CdTc2O8 (space group P-3m1) / r2SCAN+rVV10 / shortest Tc–O bond length 1.69 Å / shortest Cd–O bond length 2.25 Å
Ba2LaCu2CoO7 (space group Pmmm) / r2SCAN meta-GGA / shortest Co–O bond length 1.76 Å / shortest Cu–O bond length 1.96 Å / shortest La–O bond length 2.52 Å / shortest Ba–O bond length 2.80 Å
ScGeTe4 (space group Cmc21) / r2SCAN+rVV10 / shortest Ge–Te bond length 2.67 Å / first-neighbor distance r(Te–Te) 2.71 Å / shortest Sc–Te bond length 2.94 Å
FeO3 (space group C2/m) / r2SCAN+U+rVV10 / first-neighbor distance r(O–O) 1.20 Å / shortest Fe–O bond length 1.79 Å
HfSe5 (space group Cmcm) / r2SCAN+rVV10 / first-neighbor distance r(Se–Se) 2.38 Å / shortest Hf–Se bond length 2.71 Å
Ti3GeO7 (space group P21/m) / r2SCAN meta-GGA / shortest Ti–O bond length 1.76 Å / shortest Ge–O bond length 1.86 Å
FeCoP (space group Pnma) / r2SCAN meta-GGA / shortest Co–P bond length 2.13 Å / shortest Fe–P bond length 2.25 Å
Ag3BiCd2O6 (space group C2/m) / r2SCAN meta-GGA / shortest Ag–O bond length 2.07 Å / shortest Bi–O bond length 2.12 Å / shortest Cd–O bond length 2.31 Å
ZrHSeBr (space group R3m) / r2SCAN+rVV10 / shortest Zr–H bond length 2.08 Å / shortest Zr–Se bond length 2.70 Å / shortest H–Br bond length 2.77 Å
CrSbSe3 (space group Pnma) / r2SCAN+rVV10 / shortest Cr–Se bond length 2.50 Å / shortest Sb–Se bond length 2.66 Å
PbGa2PaBr8 (space group P2/m) / r2SCAN+rVV10 / shortest Pa–Br bond length 2.75 Å / shortest Ga–Br bond length 2.86 Å / shortest Pb–Br bond length 2.98 Å
LaCuSnS3 (space group Cmcm) / r2SCAN meta-GGA / shortest Cu–S bond length 2.32 Å / shortest La–S bond length 2.87 Å / shortest Sn–S bond length 2.95 Å
ferrobustamite (Ca5FeSi6O18) / r2SCAN+U / shortest Si–O bond length 1.59 Å / shortest Fe–O bond length 2.12 Å / shortest Ca–O bond length 2.24 Å
ordered In0.125Al0.875N (space group Cm) / r2SCAN meta-GGA / shortest Al–N bond length 1.86 Å / shortest In–N bond length 2.08 Å
LaHBrF (space group R-3m) / r2SCAN+rVV10 / shortest La–H bond length 2.34 Å / shortest La–F bond length 2.47 Å / shortest La–Br bond length 3.08 Å
Nb5Se8 (space group C2/m) / r2SCAN+rVV10 / shortest Nb–Se bond length 2.58 Å
ZnNi2O3(O2) (space group C2/m) / r2SCAN meta-GGA / first-neighbor distance r(O–O) 1.36 Å / shortest Zn–O bond length 1.87 Å / shortest Ni–O bond length 1.88 Å
LaBi3Mn4O12 (space group Pm) / r2SCAN meta-GGA / shortest Mn–O bond length 1.98 Å / shortest Bi–O bond length 2.31 Å / shortest La–O bond length 2.43 Å
LiMnI4 (space group P2/m) / r2SCAN+U+rVV10 / shortest Mn–I bond length 2.76 Å / shortest Li–I bond length 2.89 Å
Sc3GaTe6 (space group Cmc21) / r2SCAN+rVV10 / shortest Ga–Te bond length 2.59 Å / shortest Sc–Te bond length 2.90 Å
Y2SiAt2 (space group R-3m) / r2SCAN+rVV10 / shortest Y–Si bond length 2.89 Å / shortest Y–At bond length 3.24 Å
Sr2Cu6P5 (space group I4/mmm) / r2SCAN meta-GGA / first-neighbor distance r(P–P) 2.33 Å / shortest Cu–P bond length 2.41 Å / shortest Sr–P bond length 3.10 Å
CaAg9In2 (space group R-3m) / r2SCAN meta-GGA / first-neighbor distance r(Ag–Ag) 2.75 Å / shortest Ag–In bond length 3.18 Å / shortest Ca–Ag bond length 3.22 Å
La2Zn2O5 (space group Pnma) / r2SCAN meta-GGA / shortest Zn–O bond length 1.93 Å / shortest La–O bond length 2.38 Å
Ce2OBr3 (space group C2/m) / r2SCAN+rVV10 / shortest Ce–O bond length 2.37 Å / shortest Ce–Br bond length 2.97 Å
orthorhombic FeB4 / r2SCAN meta-GGA / first-neighbor distance r(B–B) 1.70 Å / shortest Fe–B bond length 1.99 Å
VTeS (space group P3m1) / r2SCAN+rVV10 / shortest V–S bond length 2.34 Å / shortest V–Te bond length 2.77 Å
BaSe3 (space group P-421m) / r2SCAN+rVV10 / first-neighbor distance r(Se–Se) 2.38 Å / shortest Ba–Se bond length 3.35 Å
CuTeSe (space group Pnma) / r2SCAN+rVV10 / shortest Cu–Se bond length 2.48 Å / shortest Te–Se bond length 2.61 Å
beta-Ga2Se3 (space group Cc) / r2SCAN meta-GGA / shortest Ga–Se bond length 2.34 Å
ZrAgAl (space group P-6m2) / r2SCAN meta-GGA / shortest Ag–Al bond length 2.60 Å / shortest Zr–Al bond length 3.05 Å
IrF4 (space group Fdd2) / r2SCAN meta-GGA / shortest Ir–F bond length 1.86 Å